| crystal | space group | functional | remark | energy of mixing from Rb2Sn2O3 and K2Sn2O3 in the R-3m structure [meV/atom] |
|---|---|---|---|---|
| KRbSn2O3 | R-3m | r2SCAN+D3(BJ) | doubtful: it includes the strain energy of another functional's geometry | 2.311 |